Simulation summary

[PBE+D3(BJ)] ordered W₀.₅Mo₀.₅Se₂ (No. 187), with the lattice vectors of WMoS₄ (remark: without LO-TO splitting): highest optical phonon frequency at Γ = 367 cm⁻¹
[PBEsol] ordered Ba₀.₅Sr₀.₅ZrO₃ (No. 25), uniaxially strained by -1% along [010]: average volume per atom = 14 Å³ per atom
[PBEsol] Si₄C₃Ge (No. 115): density of states N(E) averaged over approximately EF ± 0.2 eV = 0.179 states/eV per atom
[r2SCAN] RuRh (No. 5): shortest Ru nearest-neighbour distance = 2.645 angstrom, maximum first-shell bond length around ruthenium = 2.713 angstrom
[r2SCAN] Ca₂CoV₂O₈ (No. 64): maximum atom-resolved spin moment = 2.670 Bohr magnetons
[PBEsol] hexagonal InGaO3 (P63/mmc), +3% uniaxial strain along [0001] (remark: without LO-TO splitting): highest optical phonon frequency at Γ = 611 cm⁻¹
[r2SCAN] α-MgSO₄, -1.5% (001) biaxial strain: maximum first-shell bond length around magnesium = 2.121 angstrom, out-of-plane strain ε⊥ for the (001) orientation = 1.182 %
[optB88-vdW] W₂MoReSe₈ (No. 6): density of states N(E) averaged over approximately EF ± 0.4 eV = 0.321 states/eV per atom
[MACE-MPA-0 (machine-learned potential)] CsS₂O₆ (No. 227): ΔEf = -0.7 eV atom⁻¹
[PBE] ZrVC₂ (No. 166): density of states N(E) averaged over approximately EF ± 0.2 eV = 0.460 states/eV per atom, mean carrier speed at the Fermi energy = 3.879 10⁵ m/s
[r2SCAN] CuNi₃Zn₄ (No. 139), -0.8% (001) biaxial strain: density of states N(E) averaged over approximately EF ± 0.2 eV = 0.323 states/eV per atom, energy difference ΔE with respect to the unstrained lattice = 0.560 meV/atom, average in-plane normal stress (+ tensile, − compressive) = -0.975 GPa
[Stillinger-Weber (force field)] Cd4Zn2S5Te (P3m1), at 1 GPa: average volume per atom = 24 Å³ per atom
[PBEsol] Ca₂LaNbO₆ (No. 225): mass density = 4.393 g/cm^3, nearest-neighbor distance averaged over all atoms = 2.208 angstrom, cell length a = 8.513 angstrom, average distance from the Ca site to its 12 nearest neighbors = 3.014 angstrom
[MACE-MPA-0 (machine-learned potential)] Mg2VO4 (Fd-3m): frequency of the lowest Γ-point optical mode (negative values denote imaginary frequencies) = 185.4 cm⁻¹
[r2SCAN] GeSb₂SeTe₃, free-standing 2D crystal, biaxial in-plane strain ε = +1.2% (remark: doubtful): ionization energy = 5.2 eV
[PBE+D4] Al2SeS (P-6m2): harmonic average of the effective mass of holes over crystal directions = 0.511 m_e
[PBEsol] Ni₃Cu₃Sn₂ (No. 160), under 20 GPa pressure: cell length a = 4.059 angstrom, lattice constant c = 19.94 angstrom, mass density = 10.58 g/cm^3, nearest-neighbor distance averaged over all atoms = 2.476 angstrom
[LAK] Mo2N (R-3m): ΔEf = -0.3 eV atom⁻¹ [lab value: Mo2N (phase not stated): formation enthalpy = -19.5 kcal/mol (298.15 K, combustion calorimetry)]
[PBE] YPb₂TaO₆ (No. 123), under 4 GPa pressure: cell length a = 4.182 angstrom, lattice constant c = 8.357 angstrom, mass density = 8.863 g/cm^3, nearest-neighbor distance averaged over all atoms = 2.189 angstrom, shortest Ta nearest-neighbour distance = 1.935 angstrom, maximum first-shell bond length around tantalum = 2.091 angstrom
[PBEsol] Mg₃CdZn₂O₆ (No. 156): harmonic average of the effective mass of holes over crystal directions = 1.079 m_e
[PBEsol] Sn2SiGe3 (P3m1), +2% biaxial strain in the (0001) plane: cell length a = 4.272 angstrom, lattice constant c = 10.20 angstrom, mass density = 4.982 g/cm^3, nearest-neighbor distance averaged over all atoms = 2.542 angstrom, shortest Sn nearest-neighbour distance = 2.627 angstrom, maximum first-shell bond length around tin = 2.656 angstrom
[PBE+D3] trigonal Te: frequency of the lowest Γ-point optical mode (negative values denote imaginary frequencies) = 78.72 cm⁻¹
[PBE] Ga₂Al₂NP₃ (No. 6): ΔEf = -0.4 eV atom⁻¹
[GLLB-SC] Si2GeO6 (C2), +2.4% biaxial strain in the (001) plane, other dimensions held (remark: doubtful): harmonic average of the effective mass of holes over crystal directions = 4.012 m_e